| compound | space group | functional | remark | result |
|---|---|---|---|---|
| Ni₂CuSi₄ | #166 | r2SCAN meta-GGA | - | electrons per atom (filled shells, Ni 3d) 8.9; band centre from the Fermi level (filled shells, Ni 3d) -3.39 eV; electrons per atom (filled shells, Cu 3d) 9.7; band centre from the Fermi level (filled shells, Cu 3d) -3.62 eV; electrons per atom (filled shells, Si 3p) 2.9; band centre from the Fermi level (filled shells, Si 3p) -4.49 eV |
| HfAg | #129 | r2SCAN meta-GGA | - | electrons per atom (filled shells, Hf 5d) 3.1; band centre from the Fermi level (filled shells, Hf 5d) -1.81 eV; electrons per atom (filled shells, Ag 4d) 9.7; band centre from the Fermi level (filled shells, Ag 4d) -5.49 eV |
| PbBi₂MgO₆ | #146 | r2SCAN meta-GGA | - | mean Bader charge (Pb) 2.09 e; mean Bader charge (Bi) 1.91 e; mean Bader charge (Mg) 1.76 e; mean Bader charge (O) -1.28 e |
| Rb₂NiBr₆ | #225 | r²SCAN+U+rVV10 | - | reflectance (450 nm) 16 %; reflectance (550 nm) 14 %; reflectance (633 nm) 6 %; reflectance (650 nm) 6 % |
| Ba₃Au₄ | #71 | r2SCAN meta-GGA | metallic, and in good metals electrons carry most of the heat | bulk over shear modulus 2.39; longitudinal sound speed 2.56 km/s; transverse sound speed 1.33 km/s; mean sound speed 1.49 km/s; Debye temperature 140 K; minimum lattice thermal conductivity 0.29 W/(m K) |
| Ba3V4S13 | C2/c | r²SCAN+SOC | - | valence spin splitting 0.00 meV; valence spin splitting coefficient α 0.00 eV Å; conduction spin splitting 0.00 meV; conduction spin splitting coefficient α 0.00 eV Å |
| NaNiTc₂O₈ | #12 | r2SCAN meta-GGA | - | mean spins with what they induce (Ni) 1 μB |
| La₂Cu₂Ge₃ | #63 | r2SCAN meta-GGA | - | volume 20.5 Å³ per atom |
| CuSnSb₂ | #122 | r²SCAN+rVV10 | - | colour CIELAB (L*) 65; colour CIELAB (a*) -1; colour CIELAB (b*) -6; colour CIELAB (C*) 6 |
| Ca₃Ag₇Zn₄ | #12 | r2SCAN meta-GGA | - | elastic constant (C11) 95.6 GPa; elastic constant (C12) 49.4 GPa; elastic constant (C13) 50.0 GPa; elastic constant (C22) 96.8 GPa; elastic constant (C23) 58.7 GPa; elastic constant (C33) 93.1 GPa |
| Al(SH)Se | Cm | r²SCAN+rVV10 | - | nearest neighbours (H–S) 1.35 Å; nearest neighbours (Al–S) 2.19 Å; nearest neighbours (Al–Se) 2.43 Å |
| YCuSe₂ | #1 | r2SCAN meta-GGA | - | mean Bader basin volume (Y) 15.0 Å³; mean Bader basin volume (Cu) 16.5 Å³; mean Bader basin volume (Se) 32.4 Å³ |
| Hf₃CTe | #63 | r2SCAN meta-GGA | - | interband ε2 (3 eV) 11; interband ε2 (5 eV) 10 |
| C26H18N8O6 | P-1 | HSE06 hybrid DFT | - | calculated least direct gap 1.76 eV; calculated band gap with spin-orbit coupling 1.74 eV |
| Ac₂AgIrO₈ | #2 | r2SCAN meta-GGA | - | formation energy -1.82 eV per atom |
| Cu₃Al | #59 | r2SCAN meta-GGA | - | bulk modulus 152 GPa |
| HoCuGe | #186 | r2SCAN meta-GGA | metallic, and in good metals electrons carry most of the heat | electronic thermal conductivity by Wiedemann Franz at 300 K 21 W/(m K); bulk over shear modulus 1.61; longitudinal sound speed 4.42 km/s; transverse sound speed 2.58 km/s; mean sound speed 2.86 km/s; Debye temperature 322 K; minimum lattice thermal conductivity 0.76 W/(m K) |
| Ag₂ScTe₃ | #12 | r²SCAN+rVV10 | - | nearest neighbours (Ag–Te) 2.73 Å; nearest neighbours (Sc–Te) 2.88 Å |
| HgInCl | #139 | r²SCAN+rVV10 | - | states at the Fermi level 0.068 per eV per atom |
| ZnSeO₃·H₂O | #14 | r²SCAN+rVV10 shifted to the HSE06 gap | - | refractive index at long wavelengths 1.80; electronic permittivity 3.23; refractive index at 589 nm 1.82; birefringence at long wavelengths 0.138; birefringence at 589 nm 0.146; Abbe number 41 |
| Sc₄NiPt₂Ag | #166 | r2SCAN meta-GGA | - | mean Bader charge (Sc) 1.61 e; mean Bader charge (Ni) -1.16 e; mean Bader charge (Pt) -2.16 e; mean Bader charge (Ag) -0.97 e |
| Na2TiOS2 | P21/c | r2SCAN meta-GGA | - | volume 20.5 Å³ per atom |
| Cs2Pr2PaSe6 | C2/m | HSE06 hybrid DFT | 4f levels left out | calculated band gap 2.01 eV |
| HfRhIrPt | #47 | r2SCAN meta-GGA | - | mean interband ε2 from 800 to 2500 nm 28 |